HSE06 + SOC run on GaAs–In0.1875Al0.3125Ga0.5As0.625P0.375 heterointerface (substrate: GaAs(001)) finished: Ec(In0.1875Al0.3125Ga0.5As0.625P0.375) - Ec(GaAs) = 0.305 eV, Ev(GaAs) - Ev(In0.1875Al0.3125Ga0.5As0.625P0.375) = 0.326 eV, calculated Eg(GaAs) = 1.30 eV, calculated Eg(In0.1875Al0.3125Ga0.5As0.625P0.375) = 1.93 eV